{"formula": "Ga3PAsSb", "sg": "No. 156", "xc": "r2SCAN", "DOS near E_F (about ±0.2 eV) [states/eV per atom]": 0.016}
{"formula": "AgZnSn", "sg": "F-43m", "xc": "TPSS", "atomic volume [A^3/atom]": 21.2}
{"formula": "ZrNbIn", "sg": "No. 107", "xc": "rev-vdW-DF2", "remark": "doubtful: it includes the strain energy of another functional's geometry", "formation energy per atom [eV per atom]": -0.04}
{"formula": "IrIn2", "sg": "C2/m", "case": "+4.5% biaxial strain in the (001) plane, other dimensions held", "xc": "r2SCAN", "lowest optical phonon frequency at Γ (imaginary shown as negative) [cm-1]": 73.26}
{"formula": "La2GaFeO6", "sg": "R-3", "xc": "HISS", "remark": "not the ground state", "magnetization M [Bohr magnetons per atom]": 0.50}
{"formula": "HfV3N4", "sg": "I4/mmm", "xc": "HSE06", "calculated band-gap energy [eV]": 0.00}
{"formula": "Sr3Ga2Se6", "sg": "No. 139", "xc": "LDA", "atomic volume [A^3/atom]": 26.0}
{"formula": "InAl3P2Sb2", "sg": "Cmm2", "xc": "PET-MAD-S 1.6 (machine-learned potential)", "lowest optical phonon frequency at Γ (imaginary shown as negative) [cm-1]": 58.86, "direction-averaged lattice contribution to the thermal conductivity at 300 K [W/(m·K)]": 17.34, "average κ_L at 300 K (isotopically pure) [W/(m·K)]": 17.53}